Computed values

We ran phonons at Γ and the response to a field (r²SCAN+rVV10) on calcium magnesium antimonide (CaMg$_{5}$Sb$_{4}$) (P$\bar{3}$m1) and found that its static dielectric constant used in AMSET is 19.9 and its effective POP energy is 25 meV. When CoK$_{5}$O$_{2}$Se (P4/mmm) is calculated with r²SCAN+rVV10, the ΔE$_{f}$ is -1.3 eV atom⁻¹.